Computed values

According to DFT-PBEsol, NbMo2CN2 [P-6m2, hexagonal] (biaxially strained by +1% in the (11-20) plane, cell otherwise fixed) has a mean distance to the nearest neighbour of 2.192 Å, a shortest distance from Mo to its first shell of neighbours of 2.185 Å and a longest distance from Mo to its first shell of neighbours of 2.194 Å.

At the DFT-PBE level, Ag8SnSe6 [Pmn21, orthorhombic] (biaxially strained by +3% in the (001) plane, cell otherwise fixed) shows a mean distance to the nearest neighbour of 2.628 Å, a shortest distance from Se to its first shell of neighbours of 2.565 Å and a longest distance from Se to its first shell of neighbours of 2.986 Å.

According to DFT-PBEsol, CaCd2S3 [Cmmm, orthorhombic] (lattice fixed to that of SrCd2S3) has a mean distance to the nearest neighbour of 2.639 Å and a mean distance from the Ca site to its 8 nearest neighbours of 3.146 Å.

According to DFT-PBEsol, MnPdNi2 [Pmmm, orthorhombic] (lattice fixed to that of MnFeNi2) has a mean distance to the nearest neighbour of 2.414 Å and a mean distance from the Pd site to its 12 nearest neighbours of 2.503 Å.